Q: What does r2SCAN give for orthorhombic Si₃C in Imm2, orthorhombic?
A: The minimum optical phonon frequency ω_min at the Γ point (imaginary modes negative) is 75.87 cm^-1.

Task: estimate the r2SCAN result for Mg4HfGe3O12 in P-1.
Answer: minimum optical phonon frequency ω_min at the Γ point (imaginary modes negative) -67.96 cm^-1, direction-averaged optical dielectric constant 3.806 and static refractive index n(0) averaged over directions 1.951

Q: What does r2SCAN give for Rb2Sc2F4Br3Cl in I4mm (-3% biaxial strain in the (001) plane)?
A: The minimum optical phonon frequency ω_min at the Γ point (imaginary modes negative) is -93.03 cm^-1, the direction-averaged optical dielectric constant is 2.810, the static refractive index n(0) averaged over directions is 1.676 and the birefringence (ne − no) is 0.164.

Q: What does PET-MAD-S 1.6 (machine-learned potential) give for monoclinic Ag₂PdNiO₄ in P2/m, monoclinic?
A: The minimum optical phonon frequency ω_min at the Γ point (imaginary modes negative) is -61.73 cm^-1.

Task: estimate the PBEsol result for MgCd4Se5 in I-4m2.
Answer: minimum optical phonon frequency ω_min at the Γ point (imaginary modes negative) 34.15 cm^-1

Q: What does PBEsol give for M-yttrium tantalate (at a pressure of 1.5 GPa)?
A: The minimum optical phonon frequency ω_min at the Γ point (imaginary modes negative) is 117.1 cm^-1.

In the lab, unstrained Al4C3 (hexagonal, R-3m) shows a refractive index of 2.7 (at 589 nm).
Q: What does PBEsol give for rhombohedral aluminum carbide in R3̄m, rhombohedral ([11̄00], [0001] shear strain component = +3.38%)?
A: The minimum optical phonon frequency ω_min at the Γ point (imaginary modes negative) is 162.7 cm^-1, the direction-averaged optical dielectric constant is 8.124 and the static refractive index n(0) averaged over directions is 2.850.

Task: estimate the EAM (force field) result for MgZr3 in I4/mmm (-0.75% biaxial strain in the (001) plane).
Answer: minimum optical phonon frequency ω_min at the Γ point (imaginary modes negative) 131.1 cm^-1

Task: estimate the GFN1-xTB (tight binding) result for trigonal Ga₄InBAs₆ in P3m1, trigonal.
Answer: minimum optical phonon frequency ω_min at the Γ point (imaginary modes negative) 14.36 cm^-1

Q: What does SevenNet-0 (machine-learned potential) give for tetragonal GaMnSi in I4/mmm, tetragonal (biaxial ε∥ = +2%, (001) plane)?
A: The minimum optical phonon frequency ω_min at the Γ point (imaginary modes negative) is 60.74 cm^-1.

Task: estimate the vdW-DF2 result for rhombohedral ordered AlP₀.₅Sb₀.₅ in R3m, rhombohedral (+2.25% [0001] uniaxial strain).
Answer: minimum optical phonon frequency ω_min at the Γ point (imaginary modes negative) 47.41 cm^-1

Task: estimate the HSE06 result for monoclinic GaAlIn₂NAs₃ in Cm, monoclinic.
Answer: minimum optical phonon frequency ω_min at the Γ point (imaginary modes negative) 72.38 cm^-1